Simulation summary

## monoclinic HfO2 in P21/c, Sn on Hf's site next to interstitial Cu, charge +1, atom: Sn with 7 O at 2.05 to 2.54 Å and 1 Cu at 2.54 Å, part of the defect
HSE06 ΔSCF on r2SCAN geometries results
remark: such values missed their lab check, which had only other elements
core-level Sn 3d binding-energy shift (relative to Sn on Hf's site at charge 0): 0.28 eV

## cubic gallium monoarsenide, B–Sn defect pair (B_Ga–Sn_Ga), charge +1, atom: Sn with 4 As at 2.59 to 2.63 Å, part of the defect
HSE06 ΔSCF on r2SCAN geometries results
remark: such values missed their lab check, which had only other elements; one k-point can split like atoms by about 0.3 eV
core-level Sn 3d binding-energy shift (relative to Sn on Ga's site at charge +1): -0.01 eV

## beta-gallium sesquioxide in C2/m, Mg–Sn defect pair (Mg_Ga–Sn_Ga), charge 0, on the Ga site with 6 O at 1.94 to 2.07 Å, atom: Sn with 6 O at 1.99 to 2.12 Å, part of the defect
HSE06 ΔSCF on r2SCAN geometries results
remark: such values missed their lab check, which had only other elements
core-level Sn 3d binding-energy shift (relative to Sn on Ga's site at charge +1): -0.47 eV

## a-Al2O3/SnO(001), Sn atom (bonded to 4 O at 2.06 to 2.14 Å and 1 Al at 2.66 Å; 1.9 Å from the defect's centre; 2.0 Å into the SnO from the interface) at a regular Sn-Al bond with added H (charge +1; 0.3 Å into the SnO from the interface) in a stack
PBEsol ΔSCF on HSE06+D3(BJ) geometries results
remark: atoms' shifts narrowly missed their lab check; one small model of the interface; the passivant doesn't stay bonded at the defect; the named bond stays whole, and another breaks
core-level Sn 3d binding-energy shift (relative to the same atom without the defect): 0.07 eV
initial-state part of the Sn 3d shift (relative to the same atom without the defect): 0.07 eV
final-state (screening) part of the Sn 3d shift (relative to the same atom without the defect): 0.00 eV